DFT results

crystal, space group, theory, result
NaRhO3, R-3, r2SCAN, mean atomic volume 12 Å³ per atom
ZrMoC2, P63/mmc, r2SCAN, shear modulus 194 GPa; Young's modulus 477 GPa